First-principles data

RPBE//r²SCAN+rVV10 run on amorphous SiO2 with a surface concentration of 1.4 free –OH sites/nm², etch step (*O)2Si(OH)2 + H2O(g) → (*O)Si(OH)3 + *OH (H2O breaking the Si-O back bond; once the site has reacted with 1 H2O), Si site with initial Si-O bond lengths of 1.61, 1.62, 1.63 and 1.63 Å, cleavage of the 1.63 Å bond, 1.45 nm² surface cell (remark: r2SCAN+rVV10 missed its lab check on barriers; a higher saddle may lie on the way; one patch of a glass that a learned potential made; one site of one small amorphous model; the surface is metastable, as it has a lower form) finished: intrinsic activation barrier (referenced to the adsorbed reactants) = 1.37 eV, barrier height relative to the separated reactants = 1.21 eV, activation energy of the reverse reaction = 1.00 eV
HSE06-D3(BJ)//r²SCAN+rVV10 with a ωB97M-V cluster correction run on H/Ge(110) at a coverage of one H on every top-layer Ge atom, etch step (*Ge)(*GeH)2Ge(OCH3) + H2O(g) → (*Ge)(*GeH)Ge(OCH3)(OH) + *GeH2 (H2O breaking the Ge-Ge chain bond), 1.36 nm² surface cell (remark: r2SCAN+rVV10 missed its lab check on barriers) finished: intrinsic activation barrier (referenced to the adsorbed reactants) = 2.20 eV, barrier height relative to the separated reactants = 1.96 eV, activation energy of the reverse reaction = 1.06 eV, effective barrier (largest energy rise from an earlier to a later state along the pathway) = 2.20 eV